DFT results

scalar-relativistic ωB97M-V gives the Mg–Lu pair (neutral atoms, isolated) (lowest state found, head-on (180° c.m. scattering), c.m. energies) (remark: not checked against measurements) a distance of closest approach (at 1000 eV) of 0.534 Å and a distance of closest approach (at 3000 eV) of 0.3677 Å.
ωB97M-V/SMD//B3LYP-D4 gives the second intermediate in the aqueous cleavage of the Si-F bond of Si(OSiH3)3-F (a cluster model of fluorinated SiO2) by water (helped by H3PO4) (3 further explicit waters, etchant at 1 mol/L, associative path; at this point: adduct) (remark: a structure keeps a stray imaginary mode) a Si-F Wiberg bond order (bond to the leaving group) of 0.47, an intrinsic atomic orbital charge on the central Si of 1.89 e and an intrinsic atomic orbital charge on the leaving F of -0.61 e.
HSE06 predicts that a Si atom (bonded to 4 Si at 2.35 to 2.37 Å; 1.7 Å into the Si from the interface) in a stack of Si(111)–SiO2 interface model 2 (remark: one small model of the interface) has an intrinsic-atomic-orbital (IAO) charge of Si (ground state) of -0.09 e.
RPBE predicts that a H interstitial in bcc molybdenum (most stable configuration on the diffusion path) (remark: the same calculation in PBEsol missed its lab check) has a relaxation volume of 3.1 Å³.